Calculated properties

Task: estimate the r²SCAN+rVV10 with HSE06 band edges result for a film of KCl(100) on YNiSb(100).
Answer: valence band lineup (KCl measured from YNiSb) -5.71 eV and conduction band lineup (KCl measured from YNiSb) 0.485 eV